## BeCd4Se5 (I-4, tetragonal)
an optimally tuned hybrid with spin-orbit coupling results
theoretical energy band gap: 2.3 eV

## GdFeO3-type O3SmTi
HSE06 results
remark: 4f levels left out
theoretical energy band gap: 2.0 eV

## Sr2GdRuO6 (P21/c)
HSE06 results
theoretical energy band gap: 2.4 eV

## HgMgSe2 (Pmn21, orthorhombic)
HSE06 results
theoretical energy band gap: 1.3 eV

## HgCd3O4 (Pmn21)
HSE06 results
theoretical energy band gap: 0.6 eV

## CaHf4Se8 (R-3m, rhombohedral)
r2SCAN+rVV10 results
theoretical energy band gap: 0.0 eV

## BaTiSi3O9 (P-6c2)
HSE06 results
theoretical energy band gap: 5.0 eV

## TiRuGe (Ima2)
r2SCAN results
theoretical energy band gap: 0.0 eV

## Au2Bi3 (P63/mmc, hexagonal)
HSE06 results
theoretical energy band gap: 0.0 eV

## BaMg2Sb2 (P-3m1)
HSE06 results
theoretical energy band gap: 1.4 eV

## Ca7O48Pd8SnTe8 (P-3, trigonal)
r2SCANh results
theoretical energy band gap: 1.5 eV

## GaLa2Se (Cmcm, orthorhombic)
HSE06 results
theoretical energy band gap: 0.0 eV

## As8In7PdS32 (C2, monoclinic)
HSE06 results
theoretical energy band gap: 1.3 eV

## Cu2Se4SiZn (I-42m, tetragonal)
DD-r2SCANH with spin-orbit coupling results
theoretical energy band gap: 1.6 eV
measured: Cu2Se4SiZn (wurtz-stannite, Pmn21): band gap = 2.15 eV (indirect, E perpendicular to c, extrapolated to 0 K)

## Rb2NaSbCl6 (Fm-3m)
HSE06 results
theoretical energy band gap: 3.9 eV

## Ag2CdGeSe2Te2 (C2, monoclinic)
HSE06+D3 results
theoretical energy band gap: 0.9 eV

## delafossite CuO2Y (R-3m, rhombohedral)
HSE06 results
theoretical energy band gap: 3.9 eV
measured: CuO2Y (phase not stated): optical gap = 3.5 eV

## beta-F2Sn
HSE06 results
theoretical energy band gap: 4.2 eV

## N2ScTa (P63/mmc, hexagonal)
HSE06 results
theoretical energy band gap: 0.2 eV

## RaBa(O2)2 (Cmmm)
HSE06 results
theoretical energy band gap: 3.9 eV

## Bi7CrGa16S32 (I4, tetragonal)
HSE06 results
theoretical energy band gap: 1.9 eV

## Zn3Te2Se (Cc)
G0W0 with spin-orbit coupling results
theoretical energy band gap: 2.3 eV

## stannite Cu2ZnGeS4 (I-42m)
r2SCAN+rVV10 results
theoretical energy band gap: 0.8 eV
measured: band gap = 2.25 eV (stannite, 300 K, direct)

## Hf2O15Sn5Ti3 (Pmm2, orthorhombic)
HSE06 results
theoretical energy band gap: 2.3 eV